Simulation summary

- GaNiFeTa (I-4m2): optB86b-vdW electronic density of states near the Fermi level (within about 0.4 eV) 0.703 states/eV per atom, spin polarisation of the electronic states near the Fermi level 0.21 %, largest single-site spin moment (m<sub>max</sub>) 1.084 μB
- V<sub>4</sub>TaZr<sub>3</sub>Ge<sub>4</sub> (I4mm): PBEsol electronic density of states near the Fermi level (within about 0.4 eV) 0.491 states/eV per atom, Hill-averaged shear modulus G<sub>H</sub> 76.51 GPa, Hill-averaged Young's modulus 200.0 GPa, elastic tensor component C<sub>11</sub> 370.6 GPa, elastic tensor component C<sub>12</sub> 40.83 GPa, elastic tensor component C<sub>13</sub> 98.60 GPa
- Pd<sub>2</sub>Fe<sub>2</sub>Sc<sub>3</sub>Zr (I4mm): vdW-DF-cx electronic density of states near the Fermi level (within about 0.4 eV) 0.591 states/eV per atom
- Mo<sub>3</sub>HfS<sub>5</sub>Te<sub>3</sub> (P3m1): r2SCAN+D3(BJ) electronic density of states near the Fermi level (within about 0.4 eV) 0.205 states/eV per atom, spin polarisation of the electronic states near the Fermi level 26.30 %, largest single-site spin moment (m<sub>max</sub>) 0.259 μB
- SnTaSe<sub>4</sub> (P2/m): optB88-vdW electronic density of states near the Fermi level (within about 0.4 eV) 0.362 states/eV per atom
- Ag2B (Fm-3m): r2SCAN+rVV10 electronic density of states near the Fermi level (within about 0.4 eV) 0.384 states/eV per atom
- Ca2Rh6GaSnGe2 (P-6m2): HSE06 electronic density of states near the Fermi level (within about 0.4 eV) 0.313 states/eV per atom, maximum phonon frequency at Γ (simulation cell) 330.5 cm-1
- RhPd<sub>3</sub>Ti<sub>4</sub>La<sub>2</sub> (Amm2): PBEsol (remark: doubtful: it relaxed to a cell whose proportions differ from the given one's by over 8%) electronic density of states near the Fermi level (within about 0.4 eV) 0.935 states/eV per atom, Hill-averaged shear modulus G<sub>H</sub> 33.57 GPa, Hill-averaged Young's modulus 91.62 GPa, maximum phonon frequency at Γ (simulation cell) 301.4 cm-1, E<sub>mix</sub> (ref. LaTi<sub>2</sub>Rh<sub>2</sub> and LaTi<sub>2</sub>Pd<sub>2</sub>, both I4/mmm) -12.21 meV atom⁻¹, Poisson's ratio (Voigt–Reuss–Hill average) 0.365
- CoNiS<sub>2</sub> (P-4m2): HSE06 electronic density of states near the Fermi level (within about 0.4 eV) 0.203 states/eV per atom, spin polarisation of the electronic states near the Fermi level -57.61 %, largest single-site spin moment (m<sub>max</sub>) 2.426 μB
- GaAl<sub>2</sub>Zr<sub>6</sub>C<sub>3</sub> (C2/m): r2SCAN electronic density of states near the Fermi level (within about 0.4 eV) 0.352 states/eV per atom, maximum phonon frequency at Γ (simulation cell) 582.0 cm-1, E<sub>mix</sub> (ref. Zr<sub>2</sub>GaC and Zr<sub>2</sub>AlC, both R-3m) 4.683 meV atom⁻¹
- Bi<sub>4</sub>Y<sub>4</sub>Gd<sub>3</sub>La (C2/m): r2SCAN electronic density of states near the Fermi level (within about 0.4 eV) 0.695 states/eV per atom, spin polarisation of the electronic states near the Fermi level -2.24 %, largest single-site spin moment (m<sub>max</sub>) 7.737 μB, E<sub>mix</sub> (ref. LaYBi and GdYBi, both I4/mmm) 8.7 meV atom⁻¹
- PtMo<sub>3</sub> (P2/m): BEEF-vdW electronic density of states near the Fermi level (within about 0.4 eV) 0.890 states/eV per atom